Simulation summary

crystal; space group; method; result
monoclinic Ca3Al2P4; #15; HSE; lattice contribution to the thermal conductivity at 300 K, maximum over all directions (Boltzmann transport, HSE06) 2.90 W m-1 K-1
orthorhombic Nb2BC; #63; phonons alone in PBEsol, at 300 K; electron λ_mfp(300 K) 6.2 nm